First-principles data

At the HSE06 level, the S_O defect in GaInO4Zn [R3m] (Wyckoff 3a site with 1 Ga + 3 Zn neighbours, mean distance 1.98 Å, chemical potentials set to the elemental phases) (remark: not checked against measurements) shows a defect formation enthalpy with the Fermi energy at midgap of 2.58 eV, a most stable charge state with the Fermi level at midgap of 0.00 e and a formation energy at the VBM for charge state 0 of 2.58 eV.